When oxygen vacancy near the a-HfO2/a-In2O3 interface (3.0 Å from interface 2 in a-HfO2, coordinated by 3 Hf, E_F at the a-In2O3 VBM, chemical potential referenced to O2 molecules) is calculated with HISS (remark: one site in one model; a lower structure may be missing; not checked against measurements), the E_f (q = +2) is -2.53 eV.
We ran DFT-HSE06 on interstitial hydrogen near the interface between amorphous HfO2 and the underlying amorphous SiO2 (amorphous HfO2 layer, 5.5 Å away from interface 2, bonded to 1 oxygen when the charge is +2 and to 3 hafnium when it is -1, Fermi level at the top of the valence band of amorphous HfO2, with respect to H2 molecules) (remark: one site in one model; a charge may be bound only by the small cell; not checked against measurements) and found that its E_f (q = +2) is -3.37 eV.
We ran optB88-vdW//rev-vdW-DF2 on CH2C(CH)C(CH2)CH2 adsorbed on Ru/Si-terminated CsCl-type RuSi(110) (remark: the same calculation in rev-vdW-DF2 missed its lab check) and found that its ΔE_form (ref. CH4(g) and H2(g)) is 6.69 eV.
When atomic O adsorbed on Si-terminated CoSi2(111) precovered with 3.6 CO per nm² (1.12 nm² cell) is calculated with optB88-vdW//rev-vdW-DF2 (remark: the same calculation in rev-vdW-DF2 missed its lab check on clean surfaces), the ΔE_form (ref. H2O(g) and H2(g)) is -0.23 eV and the weakening of adsorption relative to the clean surface (positive if weaker) is 0.01 eV.